Simulation summary

Formula, Symmetry, System, Theory, Remark, Result
AgCuAl₂O₄, P6̄m2, -, DFT (r2SCAN), -, "lattice thermal conductivity along the most conductive direction at 300 K (BTE, r2SCAN) 45.30 W m⁻¹ K⁻¹"
Y2O2(O2), C2/m, -, DFT (r2SCAN), -, "lattice thermal conductivity along the most conductive direction at 300 K (BTE, r2SCAN) 18.69 W m⁻¹ K⁻¹"
BaSiP₂, C2/c, -, r²SCAN+rVV10, -, "lattice thermal conductivity along the most conductive direction at 300 K (BTE, r2SCAN) 1.32 W m⁻¹ K⁻¹"
Al2SbP, I-42d, -, r²SCAN+rVV10, -, "lattice thermal conductivity along the most conductive direction at 300 K (BTE, r2SCAN) 32.64 W m⁻¹ K⁻¹"
CuCd2GaSe4, I-42m, -, DFT (r2SCAN), -, "lattice thermal conductivity along the most conductive direction at 300 K (BTE, r2SCAN) 3.81 W m⁻¹ K⁻¹"
Cu2MgGeSeS3, Cm, -, DFT (r2SCAN), -, "lattice thermal conductivity along the most conductive direction at 300 K (BTE, r2SCAN) 5.75 W m⁻¹ K⁻¹"
Cu2BeSnSe4, I-4, -, DFT (r2SCAN), -, "lattice thermal conductivity along the most conductive direction at 300 K (BTE, r2SCAN) 6.44 W m⁻¹ K⁻¹"
ilmenite-type ZnSnO₃, R3̄, -, DFT (r2SCAN), -, "lattice thermal conductivity along the most conductive direction at 300 K (BTE, r2SCAN) 7.61 W m⁻¹ K⁻¹; increase in κ_L from natural abundance to isotopically pure at 300 K in r2SCAN 1.21 %"
ZnSnN2, P3m1, temperature: 300, DFT (r2SCAN), -, "lattice thermal conductivity along the most conductive direction at 300 K (BTE, r2SCAN) 8.18 W m⁻¹ K⁻¹; average LTC at 300 K excluding isotope scattering, from r2SCAN Boltzmann transport calculations 7.75 W m⁻¹ K⁻¹; four-phonon contribution to the total scattering rate of heat-carrying phonons at 300 K (BTE, r2SCAN) 11.0 %; phonon mean free path at which the normalized cumulative κ_L reaches 0.5 (BTE with r2SCAN, T = 300 K) 35.9 nm; BTE-calculated LTC along the a axis at 300 K using r2SCAN 7.37 W m⁻¹ K⁻¹; BTE-calculated b-direction phonon thermal conductivity κ_ph at 300 K in r2SCAN 7.37 W m⁻¹ K⁻¹"
La₃ScSe₆, R3̄, -, r²SCAN+rVV10, -, "lattice thermal conductivity along the most conductive direction at 300 K (BTE, r2SCAN) 2.03 W m⁻¹ K⁻¹"
Sr₂(CN₂)Cl₂, C2/m, -, DFT (r2SCAN), -, "lattice thermal conductivity along the most conductive direction at 300 K (BTE, r2SCAN) 4.79 W m⁻¹ K⁻¹"
ordered Mg₀.₅Cd₀.₅Se, P4̄m2, -, r²SCAN+rVV10, -, "lattice thermal conductivity along the most conductive direction at 300 K (BTE, r2SCAN) 7.21 W m⁻¹ K⁻¹"
ordered Mg₀.₇₅Zn₀.₂₅O, Cm, -, DFT (r2SCAN), -, "lattice thermal conductivity along the most conductive direction at 300 K (BTE, r2SCAN) 41.52 W m⁻¹ K⁻¹"
MgBeSi₂P₄, I4̄, -, DFT (r2SCAN), -, "lattice thermal conductivity along the most conductive direction at 300 K (BTE, r2SCAN) 37.24 W m⁻¹ K⁻¹"
Mn₃CrSe₆, R3̄, temperature: 300, DFT (r2SCAN), "without scattering by electrons or spins; metallic, and in good metals electrons carry most of the heat; the lattice part leaves out scattering by electrons, so may be too high", "lattice thermal conductivity along the most conductive direction at 300 K (BTE, r2SCAN) 2.57 W m⁻¹ K⁻¹; average LTC at 300 K excluding isotope scattering, from r2SCAN Boltzmann transport calculations 2.13 W m⁻¹ K⁻¹; BTE-calculated LTC along the a axis at 300 K using r2SCAN 2.57 W m⁻¹ K⁻¹; BTE-calculated b-direction phonon thermal conductivity κ_ph at 300 K in r2SCAN 2.57 W m⁻¹ K⁻¹; lattice thermal conductivity along [001] at 300 K obtained by solving the BTE with r2SCAN force constants 1.19 W m⁻¹ K⁻¹"
BeSnP2, I-42d, -, DFT (r2SCAN), -, "lattice thermal conductivity along the most conductive direction at 300 K (BTE, r2SCAN) 36.91 W m⁻¹ K⁻¹"